Crystal, Space group, Case, Functional, Electron effective mass m* [m_e]
CuAu-ordered Ga2AsP, P-4m2, -1.5% biaxial strain in the (001) plane, PW91, 0.06